[r2SCAN] AuW/a-HfO2 interface (remark: a learned potential made the glass; this method failed a lab check: effective work function on HfO₂): eWF = 4.49 eV
[r2SCAN] CoNb on amorphous HfSiO4 (remark: a learned potential made the glass; this method failed a lab check: effective work function on HfO₂): eWF = 4.04 eV
[r2SCAN] AlHf/a-ZrO2 interface (remark: a learned potential made the glass; this method failed a lab check: effective work function on HfO₂): eWF = 3.78 eV
[r2SCAN] Bi/a-HfO2 interface (remark: a learned potential made the glass; this method failed a lab check: effective work function on HfO₂): eWF = 4.42 eV
[r2SCAN] Mo3Ni/a-SiO2 interface (remark: a learned potential made the glass): eWF = 4.16 eV, work function Φ of the detached electrode = 4.17 eV, work of separation W_sep without relaxation = 1.40 J/m2
[r2SCAN] Cu3Ir/a-ZrO2 interface (remark: a learned potential made the glass; this method failed a lab check: effective work function on HfO₂): eWF = 4.09 eV
[r2SCAN] InTc on amorphous HfO2 (remark: a learned potential made the glass; this method failed a lab check: effective work function on HfO₂): eWF = 4.04 eV
[r2SCAN] Ru/a-Al2O3 interface (remark: a learned potential made the glass; this method failed a lab check: effective work function on HfO₂): eWF = 4.54 eV
[r2SCAN] Ru3Ta/a-ZrO2 interface (remark: a learned potential made the glass; this method failed a lab check: effective work function on HfO₂): eWF = 4.30 eV
[r2SCAN] Ni3Pt/a-SiO2 interface (remark: a learned potential made the glass): eWF = 4.51 eV, work function Φ of the detached electrode = 4.74 eV, work of separation W_sep without relaxation = 0.681 J/m2
[r2SCAN] Au3Nb on amorphous HfO2 (remark: a learned potential made the glass; this method failed a lab check: effective work function on HfO₂): eWF = 4.60 eV
[r2SCAN] TiZn on amorphous HfO2 (remark: a learned potential made the glass; this method failed a lab check: effective work function on HfO₂): eWF = 3.70 eV